Computed values

When tarapacaite (K2CrO4) is calculated with r²SCAN+D4 (remark: the highest of several in any direction), the LO phonon frequency at Γ is 993 cm⁻¹.
We ran RPBE on cubic SiP2O7 (Pa-3, cubic) (remark: the highest of several) and found that its LO phonon frequency at Γ is 1271 cm⁻¹.
When monoclinic CuO (C2/c) is calculated with r²SCAN+D4 (remark: the highest of several in any direction; with HSE06's ε∞), the LO phonon frequency at Γ is 652 cm⁻¹.
We ran PBE0 on MgFe2O4 (Imma) (remark: the highest of several in any direction) and found that its LO phonon frequency at Γ is 739 cm⁻¹.
When anatase TiO2 (I41/amd, tetragonal) is calculated with revPBE (remark: the highest of several in any direction), the LO phonon frequency at Γ is 798 cm⁻¹.
As measured, EuS (Fm-3m) has a zone-centre LO phonon of 33 meV, or 266 cm⁻¹ (approximate value). We ran r2SCAN on rock-salt EuS (Fm-3m, cubic) (remark: the same as its TO mode, since it is a metal in this method) and found that its LO phonon frequency at Γ is 196 cm⁻¹.
When Rb2ZrF6 (P-3m1) is calculated with HSE06 (remark: the highest of several in any direction), the LO phonon frequency at Γ is 578 cm⁻¹.
When delafossite CuFeO2 (R-3m) is calculated with RPBE (remark: the highest of several in any direction), the LO phonon frequency at Γ is 581 cm⁻¹.
When Bi2Mo2O9 (P21/c, monoclinic) is calculated with r²SCAN+D4 (remark: the highest of several in any direction), the LO phonon frequency at Γ is 927 cm⁻¹.
When corundum-type Mg4Ta2O9 is calculated with RPBE (remark: the highest of several in any direction), the LO phonon frequency at Γ is 763 cm⁻¹.
We ran LDA on InTe (Fm-3m, cubic) (remark: the same as its TO mode, since it is a metal in this method) and found that its LO phonon frequency at Γ is 92.9 cm⁻¹.
When TmPO4 (I41/amd) is calculated with HSE06+D3 (remark: the highest of several in any direction), the LO phonon frequency at Γ is 1228 cm⁻¹.